Calculated properties

[GGA-PBEsol] 3C-SiC in F-43m, no. 216, point defect Coᵢ, lowest-energy structure on the migration pathway (remark: not checked against measurements): Ω_rel for q = +1 with E_F at the valence-band maximum = 8.9 Å³, relaxation volume for q = +1, E_F at the CBM = 8.3 Å³
[HSE] an Al vacancy near the interface of Al2O3 on Al0.25Ga0.75N(0001), 4.1 Å into the Al0.25Ga0.75N from interface 2, the N face, (000-1), of Al0.25Ga0.75N against Al2O3, at a site bonded to 4 N (remark: one site in one model; this method missed its lab check): thermodynamic charge transition level ε(0/-1) referenced to the Al₀.₂₅Ga₀.₇₅N valence band maximum = 1.49 eV, conduction band minimum of Al₀.₂₅Ga₀.₇₅N minus the (0/-1) charge transition level = 2.22 eV, (0/-1) charge transition level above the VBM of amorphous Al₂O₃ = 2.53 eV, E_c − E(0/-1), amorphous Al₂O₃ = 2.90 eV, thermodynamic charge transition level ε(-1/-2) referenced to the Al₀.₂₅Ga₀.₇₅N valence band maximum = 1.99 eV, conduction band minimum of Al₀.₂₅Ga₀.₇₅N minus the (-1/-2) charge transition level = 1.72 eV
[r²SCAN] a-Ga-Zn-O (cation ratio Ga:Zn = 1:1), Zn atom (bonded to 4 O at 1.89 to 2.03 Å), non-defective cell, melt-quench realization 3 (remark: such values missed their lab check; a learned potential made the glass; the sign means little, as η is near 1): ⁶⁷Zn quadrupole coupling C_Q (eQV_zz/h) = -17.8 MHz, electric field gradient asymmetry parameter = 0.98
[r2SCAN+rVV10] hydroxylated (101) face of α-cristobalite SiO₂ with 4.9 OH nm⁻² present as single silanols, band of the O-H stretch of weakly hydrogen-bonded OH bonded to Si (the lower in wavenumber of 2 such; 2 modes per cell) at the reacting site before the step O-H* + Mo(NMe2)4 → O-Mo(NMe2)3* + HNMe2, in-plane cell area of 1.6 nm² (remark: such values missed their lab check in r2SCAN+rVV10): intensity-weighted centroid of the harmonic frequencies = 3697 cm⁻¹, harmonic frequency ω of the deuterated analog (D for H) = 2693 cm⁻¹
[r²SCAN] amorphous-phase Ga₂O₃, Ga atom (bonded to 4 O at 1.81 to 1.94 Å), non-defective cell, melt-quench realization 7 (remark: such values missed their lab check; a learned potential made the glass): ⁷¹Ga C_Q = 14.7 MHz, electric field gradient asymmetry parameter = 0.27
[r2SCAN-D4//ωB97X-D3(BJ)] formation of Pt(SiCl₂CH₃)(CH₃)(CO)₂ from Pt(CH₃)₂(CO)₂ and SiCl₂ via gas-phase insertion (remark: the same calculation in ωB97M-V missed its lab check on transition metals' reaction enthalpies): enthalpy change of the reaction at 298 K = -253.0 kJ/mol
[transition-state theory on ωB97M-V//r2SCAN+rVV10] bare GaAs(111)B surface in its (2×2) phase, reaction PH2C(CH3)3(g) → PHC(CH3)3* + H* (dissociative adsorption) at two atoms of one trimer (bare As and bare As), A = 1.66 nm² per surface cell (remark: r2SCAN+rVV10 missed its lab check on barriers): log10 k_ads→TS (k in s⁻¹) at 400 °C = -7.9, log10 k_ads→TS (k in s⁻¹) at 550 °C = -4.1, log10 k_ads→TS (k in s⁻¹) at 700 °C = -1.4
[optB88-vdW//rev-vdW-DF2] reaction W(CH3)* → W* + CH3* on Si-terminated tetragonal WSi2(112) precovered with 14.5 Si per nm², in-plane cell area 1.24 nm² (remark: the same calculation in rev-vdW-DF2 missed its lab check on clean surfaces' barriers; the search may have missed a lower arrangement of the layer): difference in gas-referenced transition-state energy between the covered and clean surfaces (covered − clean) = 0.46 eV
[r2SCAN with HSE06 band edges] InAl₃As₄ in P-43m, no. 215, point defect Fe_Al, chemically ordered alloy (remark: this method missed its lab check): maximum stable charge state = 0.00 e, lowest stable defect charge state = -1 e
[PBEsol on rescaled r2SCAN geometries] ScAl in Pm-3m, no. 221, freestanding (110) thin film (t = 0.48 nm), number of atomic layers N = 2 (remark: this method missed its lab check on elements' work functions): work function = 3.40 eV
[r2SCAN+rVV10] La–Si co-doped polar o-phase HfO₂ (Pca2_1) with La on 12.5% and Si on 6.25% of cation sites, compensated by vacancies on 3.12% of O sites, stress-free, one Hf₂₆La₄Si₂O₆₂ SQS, most favourable unconstrained ferroelectric reversal path identified in a cell of 32 f.u. (remark: not checked against measurements; its saddle is one of uniform reversal): transition-state energy for polarization switching, relative to the initial polar state = 52.2 meV per formula unit
[rev-vdW-DF2] surface reaction SiH₃Cl* → SiH₃* + Cl* over CoSi(100) (Co/Si termination) at an iPr-amd coverage of 1.3 per nm², 1.56 nm² cell, iPr-amd: N,N'-diisopropylacetamidinate (remark: this method missed its lab check on clean surfaces' barriers; the barrier may be too high, as the path starts above the reactants' lowest state): reverse reaction barrier with respect to separately adsorbed products = 0.80 eV, transition-state energy relative to the gas-phase reactant = -1.08 eV